Computed values

S1 Se7 Sn3 Ti1 [P3m1, trigonal]
functional: r²SCAN+D3(BJ)
lowest Γ-point phonon frequency excluding acoustic modes (imaginary reported as negative): 16.07 1/cm

Cd5 O1 S4 [I-4m2, tetragonal]
functional: PET-OMAD-S (machine-learned potential)
lowest Γ-point phonon frequency excluding acoustic modes (imaginary reported as negative): 35.68 1/cm
lattice thermal conductivity at 300 K, averaged over x, y and z: 6.250 W/m·K
in-plane (⊥ c) lattice thermal conductivity at 300 K: 7.287 W/m·K
mean phonon thermal conductivity κ_ph at 300 K, excluding phonon-isotope scattering: 6.429 W/m·K

In3 P2 [R-3m, rhombohedral]
functional: r2SCAN
lowest Γ-point phonon frequency excluding acoustic modes (imaginary reported as negative): 64.52 1/cm

Ag1 Co1 Cu3 [R3m, rhombohedral]
functional: MACE-MPA-0 (machine-learned potential)
lowest Γ-point phonon frequency excluding acoustic modes (imaginary reported as negative): 52.80 1/cm